Compound	Symmetry	Case	Functional	Remark	Result
a free-standing (01-11) film of 6 cation layers cut from hexagonal (P-3m1) La2O3	-	indexed on a 3.9 × 3.9 × 6.1 Å cell, 2×1 cell, with 5 HF taken up on each face per 55 Å² cell	PBEsol on r2SCAN+rVV10 geometries	not checked against measurements	surface energy (mean of both faces, relative to the crystal and free HF at 0 K) -1.8 J/m2; energy relative to the bulk hexagonal (P-3m1) phase and free HF at 0 K -511.3 meV per cation; energy change from the bare film (per HF taken up, negative if favorable) -1.719 eV
non-crystalline InGaZnO4	-	O atom (bonded to 2 In and 2 Zn; 2.95 Å from the defect) at interstitial H (charge -1; as a hydroxyl; nearest metals Zn at 2.4 Å, Ga at 2.4 Å, Zn at 2.7 Å, In at 3.1 Å and In at 3.3 Å)	r²SCAN	such values missed their lab check; a learned potential made the glass; metals trap two of the electrons, and in HSE06 such forms are almost never as stable as charge +1; includes a lasting rearrangement of the glass	quadrupole coupling C_Q of ¹⁷O -2.85 MHz; field-gradient asymmetry η 0.28
molybdenum	Im-3m, #229	Al_Mo–F_Mo pair (with F off-center), 108-site supercell	RPBE on rescaled r2SCAN geometries	not checked against measurements; may include binding to the vacancy beside F; may not be converged with the k-mesh; only an order of magnitude, with no vibrational entropy	log10 of the equilibrium pairing constant (the pairs' concentration over the product of the lone atoms', all per host atom, in dilute solution at 100 °C) 4.1; log10 of the equilibrium pairing constant (the pairs' concentration over the product of the lone atoms', all per host atom, in dilute solution at 400 °C) 2.7
scandium trialuminide	Pm-3m, #221	boron trapped by the aluminum vacancy, B next to 4 Al and 4 Sc	r²SCAN	-	vibrational energy ħω of B in the fixed host (lowest of three modes) 27 meV; vibrational energy ħω of B in the fixed host (middle of three modes) 34 meV; vibrational energy ħω of B in the fixed host (highest of three modes) 34 meV
pristine TiN(100)	-	RuO4 adsorbed on a full inhibitor layer of thiophene (bound by thiophene → C4H3S* + ½ H2; 3.9 per nm²), 1.78 nm² cell	transition-state theory on rev-vdW-DF2//r2SCAN+rVV10	not checked against measurements; its electronic state is in doubt; with estimated vibrations	Arrhenius activation energy of molecular desorption (250 °C) 3.25 eV; log10 of the rate constant of molecular desorption in s⁻¹ (150 °C) -21.0; log10 of the rate constant of molecular desorption in s⁻¹ (250 °C) -13.5; log10 of the rate constant of molecular desorption in s⁻¹ (350 °C) -8.5
the reaction CH3C(N)NC(CH2)CH2* → CH2C(CH2)NC(CH2)N* + H* on Ni-terminated δ-Ni2Si(100) (axes b < a < c)	-	-	RPBE//rev-vdW-DF2	not checked against measurements	reaction energy (each species adsorbed separately) 1.12 eV
bare Cu(111) versus methylated amorphous SiO2 (a model of SiOCH), with 2.8 Si-CH3 and 1.4 OH per nm²	-	initial uptake of (2,4-dimethylpentadienyl)(ethylcyclopentadienyl)ruthenium after the inhibitor bis(dimethylamino)dimethylsilane (100 Pa; a full layer wherever it stays), precursor at 10 Pa	transition-state theory on optB88-vdW//r2SCAN+rVV10 (no better than guessing on published processes)	r2SCAN+rVV10 missed its lab check on sticking probabilities; first steps on ideal surfaces, not a film's selectivity; one patch of a glass that a learned potential made; the slab may have a lower form; this approach missed its lab check on selectivity; uptake on Cu(111) may be too high; uptake on SiOCH is rough	log10 of the uptake rate on Cu(111) over that on SiOCH (150 °C) 11.8; log10 of the uptake rate on Cu(111) over that on SiOCH (250 °C) 8.9; log10 of the uptake rate on Cu(111) over that on SiOCH (350 °C) 6.8
gas-phase ion-pair formation e⁻ + AlCl(OEt) → Al(OEt)⁺ + Cl⁻ + e⁻	-	-	ωB97M-V//ωB97X-D3(BJ)	not checked against measurements	thermochemical threshold energy at 0 K 7.98 eV
β-Si3N4(0001) surface with 6.0 NH2 groups and 6.0 NH groups per nm²	-	etch step (*N)2(*NH)SiF + HF(g) → (*N)2SiF2···*NH2 (HF adding across the Si-N back bond (to *NH); biaxially strained by +2%), 1.56 nm² cell	HSE06-D3(BJ)//r2SCAN+rVV10	-	calculated gap of the thin slab with its surface states (before the step) 4.37 eV; highest occupied level of the slab (before the step, relative to vacuum) -5.10 eV; lowest unoccupied level of the slab (before the step, relative to vacuum) -0.74 eV; calculated gap of the thin slab with its surface states (at the transition state) 4.66 eV; calculated gap of the thin slab with its surface states (with the products adsorbed) 4.48 eV
hydrogenated amorphous silicon carbonitride (a-SiCN:H, 21 at.% H, Si46N32C26H28 cell)	-	one CO2 molecule, at one cell's lowest site, centred 1.59 Å from the nearest atom of the undisturbed glass, closest contact O to H 1.94 Å	r2SCAN+rVV10	not checked against measurements; the glass is a bond-switching model; for the intact gas, which may also react with the glass	solution energy (from the free gas, negative if bound) 0.43 eV; zero-point correction to the solution energy 0.04 eV
scission of surface-bound SiH3SiHSiH3 into surface-bound SiH3SiH and SiH3 on the Ni/Si termination of NiSi(111)	-	-	r2SCAN+rVV10//rev-vdW-DF2	the same calculation in rev-vdW-DF2 missed its lab check; an earlier saddle may be higher	activation barrier from the adsorbed reactant 0.50 eV
MoO(NH2)Cl2 adsorbed on Mo/N-terminated β-Mo2N(001)	-	-	optB88-vdW//rev-vdW-DF2	the same calculation in rev-vdW-DF2 missed its lab check	formation energy (against Mo(s), HCl(g), NH3(g), H2O(g) and H2(g)) -6.12 eV